First-principles data

DFT-LDA gives YVOSe₂ (No. 12) (at a pressure of 5 GPa) a DOS near E_F (about ±0.2 eV) of 0.805 states/eV per atom, a spin polarization near the Fermi level of 92.27 % and a maximum local spin moment of 1.779 μ_B. rVV10 predicts that HfZrSe₂Te₂ (No. 164) ((0001)-plane biaxial strain: -0.5%) has a DOS near E_F (about ±0.2 eV) of 0.272 states/eV per atom, a ΔE vs. the undeformed cell of 0.512 meV atom⁻¹ and an average in-plane stress (tensile positive) of -0.502 GPa. revTPSS predicts that TaW2MoP4 (C2) has a DOS near E_F (about ±0.2 eV) of 0.491 states/eV per atom. r2SCAN meta-GGA gives Pd₅Al₃ (No. 65) a DOS near E_F (about ±0.2 eV) of 0.332 states/eV per atom, a modulus of rigidity (Hill average) of 69.47 GPa, a Young's modulus E in the Hill approximation of 184.4 GPa, an isotropic Poisson ratio (VRH) of 0.327, a v_L (polycrystal) of 5.516 km s⁻¹ and an isotropic aggregate V_S of 2.798 km s⁻¹. r2SCAN+rVV10 gives WRuCoPd (No. 47) a DOS near E_F (about ±0.2 eV) of 0.557 states/eV per atom, a Fermi velocity averaged over the Fermi surface of 4.296 10⁵ m/s, a spin polarization near the Fermi level of 11.25 % and a maximum local spin moment of 1.526 μ_B. GAM predicts that TiTaGaC (No. 164) (+3% equibiaxial strain in (0001), other strain components zero) has a DOS near E_F (about ±0.2 eV) of 0.306 states/eV per atom, a ΔE vs. the undeformed cell of 29.27 meV atom⁻¹ and an average in-plane stress (tensile positive) of 11.05 GPa. optB88-vdW gives TaPd (No. 129) ((001)-plane biaxial strain: +3%) a DOS near E_F (about ±0.2 eV) of 0.656 states/eV per atom, a Fermi velocity averaged over the Fermi surface of 3.945 10⁵ m/s, a ΔE vs. the undeformed cell of 25.86 meV atom⁻¹ and an average in-plane stress (tensile positive) of 7.964 GPa. DFT-LDA predicts that Nb₂Cr₃Mo (No. 166) has a DOS near E_F (about ±0.2 eV) of 1.247 states/eV per atom.